DFT results

At the DFT (LDA) level, Te_{Nb} in fergusonite yttrium orthoniobate (site fraction 1/8) (remark: doubtful: it includes the strain energy of another functional's geometry) shows a substitutional energy of 6.46 eV.
At the r2SCAN+D3(BJ) level, a two-dimensional crystal of ordered AuBr0.5I0.5 [P42cm] (thickness of 2 layers) shows a reciprocal of the direction-averaged inverse hole effective mass of 0.421 m_0.
According to DFT-r2SCAN, W_{Ti} in Ti6PdSn [Pm-3] (site fraction 1/24) has a DOS within ~0.4 eV of EF of 1.043 states/eV per atom.
At the TM level, the (110) face of MgAgCuIn [F-43m] (t_film = 9.2 Å) (remark: doubtful: it includes the strain energy of another functional's geometry) shows a surface energy per unit area of 1.06 J m-2.